Sr$_{4}$Cu$_{2}$Al$_{3}$ in C2/m was studied in GGA-PBEsol, where its bulk elastic modulus equals 31 GPa.